AgAsSc2Se2 (I-4m2), fixed AgIn2AsSe2 cell | PET-OMat-S (machine-learned potential) | elastic constant C44: 9.70 GPa | Poisson's ratio (Hill average): 0.410 | longitudinal speed of sound in a polycrystal: 3.628 km/s | transverse speed of sound in a polycrystal: 1.414 km/s | elastic Debye temperature: 154.9 K
Ga2NiP3 (Cm) | PET-OMat-S (machine-learned potential) | volume: 19 Å³/atom